Simulation summary

compound	space group	functional	shear modulus [GPa]	Young's modulus [GPa]
Ta8Ru	I4/mmm	r2SCAN+rVV10	66	181